BiSbSTe2 (space group R3m) (+1% biaxial strain in the (0001) plane) was studied in PBE+D3(BJ), where its mean electron mass equals 0.20 m_e.
Within PET-MAD-S 1.6 (machine-learned potential), tetragonal YSc₂InN₄ (space group I4̄m2, no. 119) (remark: without LO-TO splitting) is found to have a top optical phonon of 513 cm-1.
Within MEAM (force field), orthorhombic MnCo₇ (space group Cmm2, no. 35) (+2% uniaxial strain along [100]) is found to have an energy relative to the unstrained cell of 2.870 meV/atom and a uniaxial stress, positive in tension of 4.059 GPa.
orthorhombic ordered LaAl₁.₅In₀.₅ (space group Pmm2, no. 25) was studied in PBEsol, where its longest distance from In to its first shell of neighbours equals 2.764 Å.